rev-vdW-DF2 run on single Ga atom adsorbed on clean GaN(10-10) (remark: the same calculation in r2SCAN+rVV10 missed its lab check on barriers) finished: minimum activation energy for surface diffusion by hopping = 0.276 eV, adatom migration barrier for hopping in the second most favourable direction = 0.998 eV
r²SCAN+rVV10 run on single Co adatom on 1.5% biaxially tensile-strained Cu(100) (remark: not checked against measurements) finished: minimum activation energy for surface diffusion by hopping = 0.662 eV, surface exchange barrier = 0.789 eV